Computed values

[G0W0+BSE] Cs2AlInC4O12 in P-1: E_b^exc of the direct-exciton ground state = 1.921 eV, BSE refractive index at 589 nm = 1.625
[r2SCAN] LiGe2P3 in Cc: directionally averaged hole effective mass (harmonic mean) = 0.285 m0, energy relative to the Imm2 ordering = -2.797 meV/atom
[optB88-vdW] Ti4Mn3Fe in I4/mmm, I4/mmm order with 50% unlike pairs (remark: doubtful: it includes the strain energy of another functional's geometry): energy relative to the P4/mmm ordering = -0.690 meV/atom
[HSE06] MnH12TeO9 in R3, at 3 GPa: max. atomic spin moment m_s = 4.628 Bohr magnetons
[HSE06+D3] As4Te5 in P21/m: density = 5.182 g/cc, average distance from each atom to its closest neighbor = 2.569 Å, unit-cell parameter a = 8.019 Å, lattice parameter b = 8.825 Å, lattice parameter c = 8.688 Å, β (conventional cell) = 102.2 °
[HSE06+D3] W2MoSe6 in P-6m2, -0.75% biaxial strain in the (0001) plane: unit-cell parameter a = 3.241 Å, lattice parameter c = 20.32 Å, density = 8.426 g/cc, average distance from each atom to its closest neighbor = 2.507 Å, shortest W–X distance (X in the first shell) = 2.510 Å, distance from W to its farthest first-shell neighbor = 2.510 Å
[PBEsol] Mg2AgH5 in Cmcm: volume = 10.6 Å^3/atom
[r2SCAN] CrRb3Te4 in I-43m, -1.5% biaxial strain in (001), no Poisson relaxation: average distance from each atom to its closest neighbor = 2.904 Å, shortest Cr–X distance (X in the first shell) = 2.525 Å, distance from Cr to its farthest first-shell neighbor = 2.525 Å